We ran GGA-PBEsol on a (0001) film of N$_{4}$Si$_{3}$ (about 7 Å thick, with P for the outermost N) and found that its calculated electronic band gap is 1.45 eV. When a sheet of Mo$_{3}$Se$_{4}$ (space group R$\bar{3}$m, no. 166) (2 layers) is calculated with optB88-vdW, the density of states within about 0.2 eV of the Fermi energy is 0.631 states/eV per atom. We ran HSE06@PBE on Be$_{4}$MgSSe$_{4}$ (space group Imm2, no. 44) and found that its calculated largest gap near E$_{F}$ is 3.378 eV and its calculated electronic gap between occupied and empty levels is 3.378 eV. When AuCuSb$_{2}$ (space group P$\bar{3}$m1, no. 164) is calculated with r²SCAN, the density of states within about 0.2 eV of the Fermi energy is 0.409 states/eV per atom and the average Fermi velocity is 8.213 10⁵ m/s. When the (110) L21 MgNi$_{2}$Sn surface (12.9 Å film) is calculated with r²SCAN, the density of states within about 0.2 eV of the Fermi energy is 0.487 states/eV per atom. When the (010) surface of Hf2CN (space group Pmmn) (4.6 Å film) is calculated with GGA-PBE, the calculated electronic band gap is 0.00 eV. We ran GGA-PBE on a (110) film of AgCuNiSn (about 9 Å thick, with Au for the outermost Sn) and found that its work function Φ is 4.63 eV. We ran GGA-PBEsol on the (11$\bar{2}$0) WZ AlAs surface (10.0 Å film) and found that its average nearest-neighbour interatomic distance is 2.436 angstrom, its slab thickness between the outermost nuclei is 8.423 angstrom and its minimum distance between any two atoms is 2.403 angstrom. When a Nb dopant on a Ta site (site 1 of 2) in MoSi$_{8}$Ta$_{2}$W (space group Cmm2, no. 35) (16.7% Nb) is calculated with r²SCAN, the unit cell dimension a is 4.590 angstrom, the unit cell dimension b is 7.971 angstrom, the length of lattice vector c is 9.159 angstrom, the average distance from the impurity site to the 10 nearest atoms is 2.655 angstrom and the change in average atomic volume is 0.028 %. We ran GGA-PBE on the (100) AsFe$_{2}$Ga surface (space group P2$_{1}$, no. 4) (4.5 Å film) (remark: doubtful) and found that its density of states within about 0.2 eV of the Fermi energy is 1.288 states/eV per atom. When a N dopant on a C site in zinc-blende CSi (1 in 27) is calculated with r²SCAN (remark: doubtful), the cell spin magnetic moment is 0.297 μ_B and the maximum spin magnetic moment on a single atom is 0.003 μ_B. We ran rev-vdW-DF2 on a neutral S-on-Te antisite in S$_{3}$TaTeW (space group P3m1, no. 156) (24-atom cell) (remark: doubtful) and found that its density of states within about 0.4 eV of the Fermi energy is 0.375 states/eV per atom. We ran GGA-PBEsol on the (100) CoGePtSi surface (space group Pmn2$_{1}$, no. 31) (3.5 Å film) and found that its work function Φ is 4.70 eV. When PtSi$_{2}$Zr (space group Pmn2$_{1}$, no. 31) is calculated with DFT-LDA, the volume per atom is 15.3 Å³/atom. When the (001) facet of cuprostibite (Cu$_{2}$Sb) (12.3 Å film) is calculated with GGA-PBE (remark: doubtful), the density of states within about 0.2 eV of the Fermi energy is 0.403 states/eV per atom. When the (100) NbO$_{4}$Y surface (space group P2$_{1}$, no. 4) (15.3 Å film) is calculated with GGA-PBE, the CBM depth below vacuum is 4.32 eV.